Q: What does MACE-MPA-0 (machine-learned potential) give for Hf4CuGeN2 [P-6m2]?
A: The shear modulus (VRH average) is 57.63 GPa, the Hill-averaged Young's modulus is 153.0 GPa, the elastic stiffness constant C11 is 226.1 GPa, the elastic stiffness constant C12 is 100.3 GPa, the elastic stiffness constant C13 is 117.8 GPa and the elastic stiffness constant C33 is 205.2 GPa.

Task: estimate the PBEsol result for BaBTe3 [P1].
Answer: shear modulus (VRH average) 8.06 GPa, Hill-averaged Young's modulus 21.47 GPa, ν (Hill average) 0.331, polycrystalline P-wave velocity 2.490 km/s and transverse elastic wave velocity in the polycrystal 1.250 km/s

Q: What does SevenNet-0 (machine-learned potential) give for neodymium iridium oxide (Nd6IrO12) [R-3]?
A: The shear modulus (VRH average) is 45.96 GPa, the Hill-averaged Young's modulus is 121.8 GPa, the elastic stiffness constant C11 is 181.7 GPa, the elastic stiffness constant C12 is 94.90 GPa, the elastic stiffness constant C13 is 79.33 GPa and the elastic stiffness constant C33 is 172.3 GPa.

Task: estimate the PET-OMat-S (machine-learned potential) result for the Hf-V-Mo compound HfV4Mo3 [P4/mmm].
Answer: shear modulus (VRH average) 29.56 GPa, Hill-averaged Young's modulus 84.07 GPa, elastic stiffness constant C11 222.0 GPa, elastic stiffness constant C12 193.9 GPa, elastic stiffness constant C13 136.3 GPa and elastic stiffness constant C33 243.6 GPa